* Ge2Sc2Te5 (P-3m1): rVV10 theoretical band-gap energy 0.72 eV
* CoMn₂O₃(001) (#71), 13.4 Å thick film: PBEsol vacuum work function 3.81 eV
* Ga2AlP3 (I-4m2), (100) surface, 7.7 Å film: PBE electron affinity (EA) 4.13 eV
* Ga2PSb (Pmc21): r2SCAN GH 43.48 GPa, polycrystalline Young's modulus (Hill) 107.3 GPa, Voigt-Reuss-Hill Poisson ratio ν_VRH 0.234, empirical-model Hv 6.565 GPa, longitudinal sound speed in the polycrystalline material 5.001 km s⁻¹, speed of sound (shear waves, polycrystal) 2.947 km s⁻¹